{"compound": "MAX-phase Mo2GaC", "system": "neutral point defect Mo_{Ga}, supercell size: 32 atoms, reference: pure elements", "method": "PET-OMat-S (machine-learned potential)", "formation enthalpy [eV]": 1.25}
{"compound": "monoclinic In2Ga3As5", "space_group": "Cm", "system": "neutral point defect V_{As} (site 2 of 5), supercell size: 30 atoms, reference: pure elements", "method": "revPBE", "remark": "doubtful: it includes the strain energy of another functional's geometry", "formation enthalpy [eV]": 1.75}
{"compound": "GaAl2PAs2", "space_group": "P3m1", "system": "neutral Ga vacancy, 24-atom cell, from the pure elements", "method": "r²SCAN", "remark": "doubtful: it includes the strain energy of another functional's geometry", "formation enthalpy [eV]": 3.96}
{"compound": "tetragonal Pb2ZrTiO6 (lead zirconate titanate 50/50)", "space_group": "P4mm", "system": "neutral point defect Zr_{Pb} (site 2 of 2), supercell size: 30 atoms, reference: pure elements", "method": "GGA-PBE", "remark": "doubtful: it includes the strain energy of another functional's geometry", "formation enthalpy [eV]": -1.72}